Calculated properties

* stepped Rh(211) with one Rh atom at a depth of 4.5 Å replaced by Cl: rev-vdW-DF2 Δz of Cl from the topmost clean-surface atoms (positive outward) -4.06 Å, displacement Δr of Cl from its nominal lattice site 0.51 Å, shortest d(Cl–Rh) 2.36 Å, Cl Bader charge -0.34 e, largest shift in a host atom's position 0.09 Å
* Cl in place of one Mo atom in the top plane of the Mo(111) surface, Cl relaxes off the site: rev-vdW-DF2 (remark: run without spin, though it may be magnetic; metastable, as the impurity lies lower away from the site) Δz of Cl from the topmost clean-surface atoms (positive outward) 0.77 Å, displacement Δr of Cl from its nominal lattice site 1.64 Å, shortest d(Cl–Mo) 2.58 Å, Cl Bader charge -0.64 e, largest shift in a host atom's position 0.09 Å
* Cl-substituted C54-TiSi2(111) (Si-terminated, one Si → Cl, site depth 0.6 Å), axes a < b < c, Cl relaxes off the site: rev-vdW-DF2 (remark: the clean surface is partly reconstructed) Δz of Cl from the topmost clean-surface atoms (positive outward) 0.13 Å, displacement Δr of Cl from its nominal lattice site 1.21 Å, shortest d(Cl–Ti) 2.44 Å, Cl Bader charge -0.71 e, largest shift in a host atom's position 0.31 Å
* single Cl-for-Al substitution 4.9 Å under the mixed Al–Sc termination of Al3Sc(111): rev-vdW-DF2 Δz of Cl from the topmost clean-surface atoms (positive outward) -4.65 Å, displacement Δr of Cl from its nominal lattice site 0.38 Å, shortest d(Cl–Sc) 2.69 Å, shortest d(Cl–Al) 2.88 Å, Cl Bader charge -0.95 e, largest shift in a host atom's position 0.29 Å
* adatom of chlorine on the RuAl(100) surface terminated by aluminum atoms, 1.4 Cl atoms/nm², most stable site: rev-vdW-DF2 Δz of Cl from the topmost clean-surface atoms (positive outward) 2.43 Å, shortest d(Cl–Al) 2.21 Å, Cl Bader charge -0.85 e
* Cl in place of one Al atom 2.1 Å below the Al/Co-terminated CoAl(110) surface: rev-vdW-DF2 Δz of Cl from the topmost clean-surface atoms (positive outward) -1.66 Å, displacement Δr of Cl from its nominal lattice site 0.55 Å, shortest d(Cl–Co) 2.10 Å, Cl Bader charge -0.61 e, largest shift in a host atom's position 0.36 Å